First-principles data

| Compound | Symmetry | Case | Functional | Result |
|---|---|---|---|---|
| Ta3Rh5 | Amm2 | - | HSE12 | calculated bandgap energy 0.00 eV |
| InBiO4 | Cmmm | +1.5% (001) biaxial strain | SevenNet-l3i5 (machine-learned potential) | lowest q = 0 optical phonon frequency ν_opt (minus sign if imaginary) 93.62 1/cm |
| TaCoRh2 | P4/mmm | - | DFT-r2SCAN | average DOS within approximately ±0.2 eV of the Fermi level 0.583 states/eV per atom; Fermi velocity averaged over the Fermi surface 4.316 10⁵ m/s |
| chromium nitride (CrN) | I4/mmm | - | vdW-DF-cx | net magnetic moment μ 0.00 Bohr magnetons per atom |